DFT results

revPBE+D3(BJ) predicts that Al2F9Ga (P-3m1) (remark: doubtful) has a hole mass (harmonic mean over directions) of 2.429 m_e.
PBEsol predicts that marcasite-type RuAs2 (Pnnm) (+1% uniaxial strain along [010]) has a lowest optical phonon at the zone centre (negative if imaginary) of 128.8 cm⁻¹.
PBE+D3(BJ) predicts that F10PSb (P-1) (with the lattice vectors of BiPF10) has an electron effective mass of 1.28 m_e.
r²SCAN predicts that AuCrSe2 (P-3m1) has a magnetic moment of 0.76 μB/atom.
PBE predicts that cubic cesium germanium bromide has a density of 4.158 g/cm³, a mean distance to the nearest neighbour of 3.045 Å, a lattice constant a of 5.623 Å and a mean distance from the Ge site to its 6 nearest neighbours of 2.812 Å.
PBE gives AuGa2 (P-3m1) a formation energy of -0.11 eV/atom.
CHGNet 0.3.0+D3(BJ) (machine-learned potential) gives lanthanum yttrium oxide (P3m1) (pressure: 5 GPa) a volume of 14.4 Å³/atom.
SevenNet-0 (machine-learned potential) predicts that HZO (P21/c) has a volume of 13.0 Å³/atom.